First-principles data

HSE06+D3(BJ) run on V_S + 2F defect close to the a-HfO₂/1L-MoS₂ interface, defect depth 1.5 Å from interface 1, host monolayer MoS₂ (remark: one site in one model) finished: integrated spin density in charge state -2 = 0.00 μ_B
RPBE at r2SCAN's lattice run on cubic diamond (carbon), S at a substitutional site complexed with a H interstitial, q = +1, C3v finished: H–S bond length at the defect = 1.288 angstrom
r2SCAN ΔSCF run on amorphous In-Zn-O with In:Zn = 2:1, In atom (with a share of the trapped electrons; neighbours O at 2.13, 2.17 and 2.25 Å; nearest metal Zn at 2.65 Å; 4.25 Å from the defect) at interstitial H (charge -1; as a hydroxyl; nearest metals Zn at 2.4 Å, Zn at 2.5 Å, Zn at 2.5 Å, Zn at 2.6 Å and In at 3.0 Å) (remark: not checked against measurements; a learned potential made the glass; it may ionize in a larger cell; metals trap two of the electrons, and in HSE06 such forms are almost never as stable as charge +1; without the cell's charged background, about 0.2 eV higher per unit of positive charge) finished: In 3d core-level shift (CLS) from the mean In binding energy in the pristine film = -0.62 eV
DD-r2SCAN run on silicon-I, Sn at a substitutional site complexed with Te at a substitutional site, most stable geometry for each charge state finished: charge-state transition level (+1/0) referenced to the VBM = 0.97 eV, dε(+1/0)/dP, referenced to the VBM = -13 meV/GPa, pressure coefficient of EC − ε(+1/0) = -4 meV/GPa
rev-vdW-DF2 run on CH₂ adsorbed on the Al-terminated Al₃Ti(110) surface pre-covered by 12.1 C nm⁻², lateral cell area: 1.4 nm² (remark: this method missed its lab check on clean surfaces; the surface itself rearranges; the layer rearranges into a lower form than its reference; an adsorbed state may be short-lived; the search may have missed a lower arrangement of the layer; may include a further rebuilding of the surface) finished: formation energy (reference species: CH₄(g), H₂(g)) = -0.53 eV, E_ads − E_ads(clean surface), positive if weaker = -1.35 eV
r2SCAN+rVV10 run on uncovered (0001) face of ruthenium, band of the symmetric N-C stretch of CH3 bonded to N (4 modes per cell) at the reacting site after the step Hf(NMe2)4 → Hf(NMe2)3* + NMe2*, A_cell = 1.0 nm² (remark: such values missed their lab check in r2SCAN+rVV10; the product may have lower forms) finished: mean harmonic wavenumber weighted by IR intensity = 957 1/cm, harmonic frequency of the deuterated isotopologue (D replacing H) = 831 1/cm
r2SCAN ΔSCF on HSE06 geometries run on HfO₂/SiO₂ gate stack on Si₀.₇₅Ge₀.₂₅(001) biaxially strained to Si, O atom (bonded to 2 Si at 1.66 Å with an angle of 157°; 1.4 Å from the defect's centre; 0.3 Å into the Si0.75Ge0.25 from the Si0.75Ge0.25/SiO2 interface at the channel's upper face) at a Si vacancy (charge -2; 1.7 Å into the Si0.75Ge0.25 from the Si0.75Ge0.25/SiO2 interface at the channel's upper face) in a stack (remark: atoms' shifts narrowly missed their lab check; one small model of the interface; the alloy is an ordered stand-in; atoms move off their sites) finished: change in the same atom's O 1s binding energy on introducing the defect = -0.87 eV
r2SCAN ΔSCF on r2SCAN+rVV10 geometries run on bare In₀.₅Ga₀.₅As (110) substrate, F atom (in F3S, which has no bond to the surface; bonded to S; F-S 1.57 Å; one of 2 alike) of reacted SF6 (split into F3S (with no bond to the surface), F (on In), F (on As) and F (on Ga)), surface coverage 0.69 nm⁻² (remark: its lab check passed, but had no case like this; the alloy is an ordered stand-in; other products may be lower; less sure, as electrons probably drifted into a level that the hole pulls down; a charge-transfer final state, so the main line may lie higher) finished: BE(F 1s) relative to E_vac of the surface prior to adsorption (single-line experimental calibration) = 692.93 eV
PBEsol ΔSCF on r2SCAN geometries run on zinc-blende GaAs [F-43m], interstitial Ni, charge 0, atom: As with 1 Ni at 2.39 Å and 4 Ga at 2.44 to 2.52 Å, 2.4 Å from the defect (remark: such values missed their lab check; one k-point can split like atoms by about 0.3 eV) finished: change in arsenic 3d binding energy from its perfect-crystal value = -0.04 eV
PBEsol on HSE06 geometries run on ordered Hf₀.₅Zr₀.₅O₂ [Pc, No. 7], F-on-O substitution complexed with a Sc-on-Hf substitution, polar orthorhombic phase, Hf and Zr in alternate (001) planes, charge +1, spin 1/2, on the O site with 2 Hf and 1 Zr at a mean 2.11 Å, about C1 symmetry, nucleus: O with 2 Zr at 2.06 to 2.15 Å and 1 Hf at 2.13 Å, 2.68 Å from the atom with the most spin (remark: a lower, rearranged state exists) finished: ¹⁷O Fermi contact term = -3.73 MHz, ¹⁷O dipolar hyperfine coupling T (A∥ = a_iso + 2T) = -10.8 MHz, ¹⁷O NQCC = 0.83 MHz, local spin population from Voronoi analysis = 0.068 electrons
optB88-vdW//rev-vdW-DF2 run on SiH₃SiHSiH₃/PtSi(011) (b < a < c setting, Si-terminated) with 6.3 Cl/nm² preadsorbed, lateral cell area: 1.58 nm² (remark: the same calculation in rev-vdW-DF2 missed its lab check on clean surfaces) finished: formation energy (reference species: SiH₄(g), H₂(g)) = -0.04 eV, E_ads − E_ads(clean surface), positive if weaker = 1.14 eV
r²SCAN run on near-interface Si vacancy in SiO₂/Si(111), 4.7 Å into the Si from interface 2, at a site bonded to 4 Si (remark: one site in one model; shallow levels aren't counted) finished: stable charge state q for EF = EV (Si) = 0.00 e, stable defect charge at the n-type limit of the Si gap (EF = E_CBM) = -1 e
r2SCAN on HSE06 geometries run on tetragonal strontium titanate, vanadium-on-Ti substitution, charge -1, spin 1, about C1 symmetry, nucleus: O with 1 Ti at 1.92 Å, 1 V at 1.97 Å and 3 Sr at 2.66 to 2.84 Å, 1.97 Å from the atom with the most spin (remark: some of the distortion may be the host's own) finished: ¹⁷O NQCC = -1.28 MHz, local spin population from Voronoi analysis = 0.001 electrons
PBEsol run on perovskite (BaTiO₃)_8 containing 1 substitutional Cd at Ba positions, stress-free, space group Amm2, pseudocubic axes a ≤ b ≤ c, single domain at 0 K and fixed strain (remark: the same calculation in r2SCAN+rVV10 missed its lab check; a very soft mode makes the permittivity uncertain along one axis; functionals disagree over twofold along one direction; functionals give different space groups; the cell is polar, so this may be a frozen ferroelectric's response) finished: smallest principal value of the zero-frequency dielectric tensor = 27.6, middle eigenvalue of ε_static = 64.6, maximum static dielectric eigenvalue ε_max = 1900
BEEF-vdW on rev-vdW-DF2 geometries run on clean Mo(110) single-crystal surface, ordered monolayer of the carboxylic acid C12H25NO2 (R-COOH → RCOO* + ½ H2, R = 11-aminoundecyl), surface density 4.77 molecules per nm², 1 in each cell (remark: this kind of calculation missed its lab check; such changes were mostly too negative; a carboxylate has bent over, and binds through its carbon too) finished: work function change upon coating = -1.47 eV
rev-vdW-DF2 run on hydroxylated m-HfO₂(-111) surface (OH coverage: 2.3 nm⁻² terminal, 2.3 nm⁻² bridging), band of the Hf-O stretch of O bonded to two Hf and Ru (mixed with the skeletal bend at Hf bonded to six O; one mode per cell) at the reacting site after the step O-H* + Ru(EtCp)(dmpd) → O-Ru(EtCp)* + Hdmpd (dmpd = 2,4-dimethylpentadienyl), A_cell = 1.3 nm² (remark: not checked against measurements; the product may have lower forms; less sure, as it couples to atoms that were held) finished: IR intensity per cell with the field normal to the surface = 51 km/mol
r2SCAN+rVV10 run on amorphous Si3N4 with 4.3 NH2 and 4.3 NH per nm², band of the Si-N stretch of NH bonded to Hf and Si (mixed with the bend of NH bonded to Hf and Si; one mode per cell) at the reacting site after the step N-H* + HfCl4 → N-HfCl3* + HCl, 1.2 nm² cell (remark: such values missed their lab check in r2SCAN+rVV10; one small patch, and a learned potential made the glass; the product may have lower forms) finished: harmonic frequency = 873 1/cm
HSE06 run on wurtzite zinc oxide [P6₃mc, No. 186], Ag-on-Zn substitution complexed with a H interstitial, charge +1, spin 1/2, about Cs symmetry, nucleus: Ag with 3 O at 2.02 to 2.17 Å and 1 H at 2.05 Å, part of the defect and with the most spin (remark: sensitive to the k-mesh) finished: local spin population from Voronoi analysis = 0.393 electrons, net s-electron spin within the atom's projector augmented-wave sphere = 0.003 electrons, spin-up minus spin-down p occupation in the atom's PAW sphere = 0.003 electrons, atomic d spin population ρd (PAW sphere) = 0.365 electrons
r²SCAN run on amorphous In-Ga-O with In:Ga = 1:2, O atom (bonded to 1 In and 2 Ga; 3.98 Å from the defect) at an O vacancy holding one H (charge -1; as H on metal; the missing O was bonded to 2 In and 2 Ga; nearest metals In at 1.8 Å, Ga at 2.0 Å, In at 2.1 Å, Ga at 2.5 Å and Ga at 3.7 Å) (remark: such values missed their lab check; a learned potential made the glass; metals trap two of the electrons, and in HSE06 such forms are almost never as stable as charge +1) finished: C_Q(¹⁷O) = 5.13 MHz, η (EFG) = 0.57
r2SCAN+rVV10 run on wurtzite Al₀.₆₇Sc₀.₃₃N(0001) thin-film capacitor with its top and bottom Pt(111) electrodes shorted together, 8 cation planes thick, ordered alloy (minority cations in zigzag chains), epitaxially strained fcc Pt, ideally abrupt interfaces, single polar domain, Ti as the top electrode's first atomic plane, P down, away from the top interface (remark: not checked against measurements; an electrode reconstructed) finished: zero-field Pz of the mid-film structure (layered hexagonal reference) = 114.7 μC cm⁻², D at the film center = 119.6 μC cm⁻², strain normal to the interface at the film's mid-thickness, taking bulk with the same in-plane lattice as zero = 1.0 %
rev-vdW-DF2 run on α-cristobalite SiO₂(101) surface with 4.9 single silanol groups per nm², band of the antisymmetric deformation of CH3 bonded to O (2 modes per cell) at the reacting site after the step O-H* + Hf(MeCp)2Me(OMe) → O-Hf(MeCp)Me(OMe)* + MeCpH, A_cell = 1.6 nm² (remark: such values missed their lab check in r2SCAN+rVV10; the product may have lower forms) finished: mean harmonic wavenumber weighted by IR intensity = 1439 1/cm
rev-vdW-DF2 on r2SCAN+rVV10 geometries run on amorphous GeS2, one N2 molecule, at one cell's bottleneck, centred 2.48 Å from the nearest atom of the undisturbed glass, closest contact N to S 2.76 Å (remark: not checked against measurements; a learned potential made the glass; one of the path's saddles is unconfirmed, so the barrier may be too low) finished: activation energy for permeation, from the gas phase to the top of the easiest path through the glass = 0.48 eV, percolation barrier for diffusion through the glass, measured from the deepest site = 0.67 eV
rev-vdW-DF2 run on Rh(100) with adsorbed RhO finished: q_Bader(ads) = -0.50 e, adsorbate-induced work function change, one adsorbate per 1.16 nm² = -0.16 eV, highest unscaled harmonic adsorbate frequency ω_max = 490 1/cm
r2SCAN on r2SCAN+rVV10 geometries run on amorphous Sc2O3, one H2 molecule, at one cell's lowest site, centred 2.11 Å from the nearest atom of the undisturbed glass, closest contact H to O 2.06 Å (remark: not checked against measurements; a learned potential made the glass; bonds of the glass change; for the intact gas, which may also react with the glass) finished: incorporation energy E_inc (free-gas reference, negative means bound) = 0.27 eV